Calculated properties

- MgHgZnTe3 [Cm], (010)-oriented surface, 8.9 Å thick: HSE06 hybrid DFT theoretical band gap Eg 2.32 eV
- Rb2NaMnF6 [I4/mmm], (100)-oriented surface, 5.9 Å thick: HISS theoretical band gap Eg 5.45 eV